{"formula": "magnesium sodium tin selenide MgNa2SnSe4", "sg": "I-4", "xc": "PET-OMat-S (machine-learned potential)", "remark": "doubtful: it relaxed to a cell whose proportions differ from the given one's by over 8%", "Hill-averaged shear modulus GH [GPa]": 8.37, "E_VRH [GPa]": 22.54, "elastic stiffness constant C11 [GPa]": 42.55, "elastic stiffness constant C12 [GPa]": 21.68, "elastic stiffness constant C13 [GPa]": 21.93, "elastic stiffness constant C33 [GPa]": 22.44}
{"formula": "Y3PdNiCuSi3", "sg": "P-6", "case": "+2.4% biaxial strain parallel to (0001), zero out-of-plane strain", "xc": "r2SCAN+rVV10", "average DOS within approximately ±0.2 eV of the Fermi level [states/eV per atom]": 0.291, "strain energy Es [meV/atom]": 14.32, "mean in-plane stress σ∥ (positive = tensile) [GPa]": 5.165}
{"formula": "Ga2TeS", "sg": "R3m", "case": "uniaxial [1-100] strain of -2%", "xc": "HSE06+D3", "average volume per atom [A^3/atom]": 26.1}
{"formula": "tantalum tungsten selenide TaW3Se8", "sg": "P-6m2", "case": "uniaxial [11-20] strain of +2%", "xc": "MVS", "average DOS within approximately ±0.4 eV of the Fermi level [states/eV per atom]": 0.187}
{"formula": "PbCd4SSe4", "sg": "R3m", "xc": "HSE06 hybrid DFT", "remark": "doubtful: it includes the strain energy of another functional's geometry", "E_form [eV per atom]": -0.59}
{"formula": "Nb8Ru", "sg": "I4/mmm", "case": "+0.5% uniaxial strain along [100]", "xc": "PET-MAD-S 1.6 (machine-learned potential)", "average volume per atom [A^3/atom]": 17.6}
{"formula": "NbCu2Co", "sg": "P4/mmm", "xc": "HSE06 hybrid DFT", "remark": "without LO-TO splitting", "highest Γ-point phonon frequency [cm⁻¹]": 246}
{"formula": "Ca2Mg3Cu2 intermetallic", "sg": "C2/m", "xc": "AM05", "average DOS within approximately ±0.2 eV of the Fermi level [states/eV per atom]": 0.483}
{"formula": "FeS6F2", "sg": "P-1", "case": "alternating spin-up and spin-down (010) planes", "xc": "DFT-LDA", "theoretical band gap [eV]": 0.34}
{"formula": "MnFePt2Ni4 intermetallic", "sg": "Pmm2", "case": "-0.8% biaxial strain parallel to (001)", "xc": "GGA-PBEsol", "theoretical band gap [eV]": 0.00}
{"formula": "TlGeTe3", "sg": "P21/m", "case": "at 2 GPa", "xc": "OFR2", "remark": "doubtful: the cells may differ in a second way, such as a distortion that only some of them made, so their differences needn't come from the stated change", "average DOS within approximately ±0.2 eV of the Fermi level [states/eV per atom]": 0.388}
{"formula": "Rb2Si2Se5", "sg": "C2/c", "case": "-1.2% biaxial strain in the (001) plane", "xc": "GGA-PBEsol", "theoretical band gap [eV]": 2.41}
{"formula": "tin titanium platinum selenide SnTiPtSe6", "sg": "P-31m", "xc": "rSCAN", "remark": "doubtful: it includes the strain energy of another functional's geometry", "energy relative to the P312 ordering [meV/atom]": -41.27}
{"formula": "iron gallium germanide Fe4Ga3Ge", "sg": "P4/mmm", "xc": "PET-OMat-S (machine-learned potential)", "Hill-averaged shear modulus GH [GPa]": 66.67, "E_VRH [GPa]": 176.9, "elastic stiffness constant C11 [GPa]": 238.0, "elastic stiffness constant C12 [GPa]": 140.1, "elastic stiffness constant C13 [GPa]": 136.7, "elastic stiffness constant C33 [GPa]": 230.8}
{"formula": "Co4Rh intermetallic", "sg": "I4/m", "xc": "DFT-LDA", "magnetization M [Bohr magnetons per atom]": 1.22}
{"formula": "GdNi4Ga2Al intermetallic", "sg": "R-3m", "xc": "HSE06 hybrid DFT", "average volume per atom [A^3/atom]": 14.5}